[optB86b-vdW] parallel bilayer MoSe2 on the sliding pathway with initial state AbA BcB and final state AbA CaC, out-of-plane pressure of 2 GPa, stacking labeled bottom to top, anions in uppercase (remark: not checked against measurements; sensitive to the choice of valence shells): shear domain wall energy (Frenkel-Kontorova model) = 1.211 eV/nm, tensile-type domain boundary energy (Frenkel-Kontorova) = 1.935 eV/nm, tensile domain wall thickness in the FK model = 4.52 nm